At the r2SCAN meta-GGA level, Fe2Pd8Au (C2/m) shows a formation energy of -0.15 eV/atom.
According to vdW-DF2, AuSnBi (R3) (remark: doubtful: it includes the strain energy of another functional's geometry) has a formation energy of 0.13 eV/atom.